{"formula": "monoclinic Zn4Te3S", "sg": "No. 8", "xc": "DFT-r2SCAN", "Zn-site bond length averaged over the 4 nearest neighbours [Å]": 2.576}
{"formula": "monoclinic ZnSn2GeO4", "sg": "No. 8", "xc": "rev-vdW-DF2", "Zn-site bond length averaged over the 4 nearest neighbours [Å]": 2.150}
{"formula": "monoclinic Cd5Zn3Te8", "sg": "No. 8", "xc": "DFT-PBE", "Zn-site bond length averaged over the 4 nearest neighbours [Å]": 2.701}
{"formula": "Zn2Sc2AlGaO8", "sg": "Pm", "xc": "DFT-PBEsol", "Zn-site bond length averaged over the 4 nearest neighbours [Å]": 1.976}
{"formula": "monoclinic ZnGeO2", "sg": "No. 12", "xc": "rev-vdW-DF2", "Zn-site bond length averaged over the 4 nearest neighbours [Å]": 2.139}
{"formula": "monoclinic Zn5Ge3O8", "sg": "No. 8", "xc": "rVV10", "Zn-site bond length averaged over the 4 nearest neighbours [Å]": 2.060}
{"formula": "monoclinic ZnSnO2", "sg": "No. 11", "xc": "r2SCAN+D3(BJ)", "Zn-site bond length averaged over the 4 nearest neighbours [Å]": 2.036}
{"formula": "monoclinic Zn4Hg2SeSTe4", "sg": "No. 5", "xc": "DFT-r2SCAN", "Zn-site bond length averaged over the 4 nearest neighbours [Å]": 2.594}
{"formula": "monoclinic Zn2TeS", "sg": "No. 8", "xc": "DFT-r2SCAN", "Zn-site bond length averaged over the 4 nearest neighbours [Å]": 2.496}
{"formula": "tetragonal Zn2SiO4", "sg": "No. 121", "xc": "DFT (LDA)", "remark": "doubtful", "Zn-site bond length averaged over the 4 nearest neighbours [Å]": 1.945}
{"formula": "monoclinic Zn4SSeTe2", "sg": "No. 6", "xc": "DFT-PBE", "Zn-site bond length averaged over the 4 nearest neighbours [Å]": 2.557}
{"formula": "monoclinic Cs2Zn2Sb2SeS5", "sg": "No. 8", "xc": "DFT (LDA)", "Zn-site bond length averaged over the 4 nearest neighbours [Å]": 2.363}
{"formula": "Zn4SSe3", "sg": "Cm", "xc": "DFT-PBEsol", "Zn-site bond length averaged over the 4 nearest neighbours [Å]": 2.413}